Calculated properties

DFT (r2SCAN) predicts that CaCoN (space group P42/mmc) (at 600 K) has a lattice thermal conductivity of 10 W/(m K), an isotopically pure lattice thermal conductivity of 11 W/(m K), a lattice thermal conductivity in 100 nm grains of 8.6 W/(m K), a lattice thermal diffusivity of 4.0 mm²/s, an isochoric heat capacity of 2.62 MJ/(m³ K) and a heat capacity weighted anharmonic linewidth percent of frequency of 2.4.